Simulation summary

Compound & System & Method & Remark & Result \\
\hline
gaseous GaMeI2 & name: diiodo(methyl)gallium & ωB97X-D3(BJ) & - & Hirshfeld charge of the gallium atom 0.40 e; sum of Hirshfeld atomic charges over the CH3 ligand -0.10 e; Hirshfeld (stockholder) charge of each I atom -0.15 e \\
gaseous Ga(MeCp)Me2⁻ & doublet, anion of: dimethyl(methylcyclopentadienyl)gallium & ωB97X-D3(BJ) & - & Hirshfeld charge of the gallium atom 0.17 e; net charge on the methylcyclopentadienyl ligand from Hirshfeld population analysis -0.57 e; min. Hirshfeld charge per Me ligand -0.31 e; max. Hirshfeld charge on one Me ligand -0.29 e; Ga Hirshfeld spin population 0.65; net spin on the CH₃C₅H₄ ligand in the Hirshfeld scheme 0.16 \\
gaseous GaMe2(NMe3) & name: dimethyl(trimethylamine)gallium & ωB97X-D3(BJ) & - & Hirshfeld charge of the gallium atom 0.17 e; Hirshfeld charge q(CH3) of each methyl ligand -0.21 e; Hirshfeld charge on the trimethylamine ligand 0.26 e; Ga Hirshfeld spin population 0.72; Hirshfeld fragment spin population per methyl ligand 0.1; Hirshfeld spin population on the trimethylamine ligand 0.09 \\
gaseous GaMe(vinyl)⁺ & singlet, cation of: methyl(vinyl)gallium & ωB97X-D3(BJ) & - & Hirshfeld charge of the gallium atom 0.85 e; sum of Hirshfeld atomic charges over the CH3 ligand 0.06 e; Hirshfeld group charge q(CH=CH₂) 0.09 e \\
gaseous GaCl2(AsH3) & name: (arsine)dichlorogallium & ωB97X-D3(BJ) & - & Hirshfeld charge of the gallium atom 0.25 e; Hirshfeld (stockholder) charge of each Cl atom -0.27 e; Hirshfeld charge on the arsine ligand 0.28 e; Ga Hirshfeld spin population 0.68; integrated spin density on each Cl atom (Hirshfeld partitioning) 0.11; Hirshfeld spin population on the arsine ligand 0.10 \\
gaseous GaH2(NHtBu)⁻ & doublet, anion of: (tert-butylamido)dihydridogallium & ωB97X-D3(BJ) & the ion is at best metastable & Hirshfeld charge of the gallium atom -0.11 e; net Hirshfeld charge on each monatomic H ligand of the central Ga -0.22 e; Hirshfeld charge on the tert-butylamido ligand -0.46 e; Ga Hirshfeld spin population 0.73; Hirshfeld spin population of each monatomic H ligand on the central Ga 0.05; Hirshfeld spin population on the tert-butylamido ligand 0.16 \\
gaseous GaH2I⁺ & doublet, cation of: dihydridoiodogallium & ωB97X-D3(BJ) & - & Hirshfeld charge of the gallium atom 0.60 e; Hirshfeld (stockholder) charge of each H atom -0.04 e; Hirshfeld charge of the iodine atom 0.47 e; Ga Hirshfeld spin population 0.02; integrated spin density on each H atom (Hirshfeld partitioning) 0.01; I Hirshfeld spin population 0.95 \\
gaseous GaI2⁻ & singlet, anion of: gallium diiodide & ωB97X-D3(BJ) & - & Hirshfeld charge of the gallium atom -0.05 e; Hirshfeld (stockholder) charge of each I atom -0.47 e \\
gaseous GaClI⁺ & singlet, cation of: chloroiodogallium & ωB97X-D3(BJ) & - & Hirshfeld charge of the gallium atom 0.74 e; Hirshfeld charge of the chlorine atom 0.02 e; Hirshfeld charge of the iodine atom 0.24 e \\
gaseous GaMe2(tBu) & name: (tert-butyl)dimethylgallium & ωB97X-D3(BJ) & - & Hirshfeld charge of the gallium atom 0.50 e; Hirshfeld charge q(CH3) of each methyl ligand -0.17 e; Hirshfeld partial charge of the t-Bu group -0.16 e \\
gaseous GaF3(PMe3) & name: trifluoro(trimethylphosphine)gallium & ωB97X-D3(BJ) & - & Hirshfeld charge of the gallium atom 0.51 e; Hirshfeld (stockholder) charge of each F atom -0.34 e; Hirshfeld charge on the trimethylphosphine ligand 0.51 e \\
gaseous GaCl3(OH2)⁻ & doublet, in loosely held pieces, anion of: aquatrichlorogallium & ωB97X-D3(BJ) & - & Hirshfeld charge of the gallium atom 0.17 e; Hirshfeld q$_{min}$(Cl) -0.37 e; most positive stockholder (Hirshfeld) charge of any Cl atom -0.34 e; Ga Hirshfeld spin population 0.69; minimum Hirshfeld spin population on any Cl atom 0.10; maximum Hirshfeld spin population ρ$_{s}$(Cl) 0.11 \\
gaseous GaMe3(OMe2) & name: (dimethyl ether)trimethylgallium & ωB97X-D3(BJ) & - & Hirshfeld charge of the gallium atom 0.41 e; Hirshfeld charge q(CH3) of each methyl ligand -0.21 e; Hirshfeld charge on the dimethyl ether ligand 0.23 e \\
gaseous GaCl3(CO)⁻ & doublet, anion of: carbonyltrichlorogallium & ωB97X-D3(BJ) & - & Hirshfeld charge of the gallium atom 0.35 e; Hirshfeld (stockholder) charge of each Cl atom -0.34 e; Hirshfeld charge on the CO ligand -0.34 e; Ga Hirshfeld spin population 0.16; integrated spin density on each Cl atom (Hirshfeld partitioning) 0.02; Hirshfeld spin on the bound CO 0.76 \\
gaseous GaMe2(NH3)⁺ & singlet, cation of: amminedimethylgallium & ωB97X-D3(BJ) & - & Hirshfeld charge of the gallium atom 0.67 e; Hirshfeld charge q(CH3) of each methyl ligand -0.03 e; q$_{Hirshfeld}$(NH3) 0.39 e \\
gaseous GaCl2Br⁻ & doublet, anion of: bromodichlorogallium & ωB97X-D3(BJ) & - & Hirshfeld charge of the gallium atom 0.13 e; Hirshfeld (stockholder) charge of each Cl atom -0.38 e; Hirshfeld charge of the bromine atom -0.38 e; Ga Hirshfeld spin population 0.67; integrated spin density on each Cl atom (Hirshfeld partitioning) 0.10; Br Hirshfeld spin population 0.12 \\
gaseous GaMe3(OH2)⁺ & doublet, cation of: aquatrimethylgallium & ωB97X-D3(BJ) & - & Hirshfeld charge of the gallium atom 0.56 e; min. Hirshfeld charge per Me ligand -0.04 e; max. Hirshfeld charge on one Me ligand 0.23 e; Hirshfeld charge on the aqua ligand 0.30 e; Ga Hirshfeld spin population 0.13; lowest Hirshfeld spin population among the CH3 ligands 0.05 \\
gaseous GaEt3⁻ & doublet, anion of: triethylgallium (TEGa) & ωB97X-D3(BJ) & the ion is at best metastable & Hirshfeld charge of the gallium atom 0.07 e; Hirshfeld charge per ethyl ligand -0.36 e; Ga Hirshfeld spin population 0.69; Hirshfeld spin population on each ethyl ligand 0.1 \\
gaseous GaBr3(OMe2)⁺ & doublet, cation of: tribromo(dimethyl ether)gallium & ωB97X-D3(BJ) & - & Hirshfeld charge of the gallium atom 0.45 e; Hirshfeld q$_{min}$(Br) -0.05 e; most positive stockholder (Hirshfeld) charge of any Br atom 0.10 e; Hirshfeld charge on the dimethyl ether ligand 0.40 e; Ga Hirshfeld spin population 0.01; minimum Hirshfeld spin population on any Br atom 0.00 \\
gaseous GaMe2(tBu)⁻ & doublet, anion of: (tert-butyl)dimethylgallium & ωB97X-D3(BJ) & the ion is at best metastable & Hirshfeld charge of the gallium atom 0.07 e; Hirshfeld charge q(CH3) of each methyl ligand -0.33 e; Hirshfeld partial charge of the t-Bu group -0.41 e; Ga Hirshfeld spin population 0.70; Hirshfeld fragment spin population per methyl ligand 0.09; Hirshfeld spin population on the tert-butyl ligand 0.13 \\
gaseous GaCl2 & name: gallium dichloride & ωB97X-D3(BJ) & - & Hirshfeld charge of the gallium atom 0.41 e; Hirshfeld (stockholder) charge of each Cl atom -0.21 e; Ga Hirshfeld spin population 0.70; integrated spin density on each Cl atom (Hirshfeld partitioning) 0.15 \\
gaseous GaCl3(SMe2)⁻ & doublet, in loosely held pieces, anion of: trichloro(dimethyl sulfide)gallium & ωB97X-D3(BJ) & - & Hirshfeld charge of the gallium atom 0.16 e; Hirshfeld (stockholder) charge of each Cl atom -0.35 e; Ga Hirshfeld spin population 0.69; integrated spin density on each Cl atom (Hirshfeld partitioning) 0.10 \\
gaseous GaMe2(CH2Ph)⁻ & doublet, anion of: (benzyl)dimethylgallium & ωB97X-D3(BJ) & - & Hirshfeld charge of the gallium atom 0.08 e; Hirshfeld charge q(CH3) of each methyl ligand -0.32 e; Hirshfeld charge on the benzyl ligand -0.44 e; Ga Hirshfeld spin population 0.71; Hirshfeld fragment spin population per methyl ligand 0.09; Hirshfeld spin population on the benzyl ligand 0.11 \\